Simulation summary

MoCl5 adsorbed on hydroxylated β-Ga2O3(010), with 5.8 terminal OH and 5.8 bridging OH per nm², coverage 0.73 per nm², intact | r²SCAN+rVV10 (remark: at best metastable, as a reacted form is lower in r2SCAN+rVV10; a bond of the surface opens) | shortest Mo_ads–O_surf bond distance 1.79 Å | shortest O-H···Cl hydrogen bond length, from surface H to acceptor Cl 2.10 Å | largest Δd(Mo-Cl) on adsorption 0.221 Å